First-principles data

Compound  Space group  System  Theory  Remark  Result
monoclinic ScB3N4  C2/m  -  r2SCAN+D3(BJ)  -  mass density 2.777 g cm⁻³; average nearest-neighbour interatomic distance 1.539 Å; lattice parameter a 28.61 Å; unit cell dimension b 2.595 Å; c lattice constant 4.298 Å; conventional unit cell angle β 90.52 degrees
cubic ordered Ba0.5Sr0.5Ti0.5Zr0.5O3  F-43m  -  MACE-MPA-0 (machine-learned potential)  -  formation energy from the elements -3.3 eV atom⁻¹
hexagonal Zn2MgO3  P6_3mc  (10-10) plane strained biaxially by +1%  CHGNet 0.3.0 (machine-learned potential)  -  strain energy per atom 1.110 meV atom⁻¹; direction-averaged in-plane stress σ_ip (positive for tension) 1.427 GPa
orthorhombic ordered W0.75Mo0.25Te2  Pmm2  -  MACE-MPA-0+D3(BJ) (machine-learned potential)  without LO-TO splitting  highest phonon wavenumber at q = 0 (without LO–TO splitting) 250 cm^-1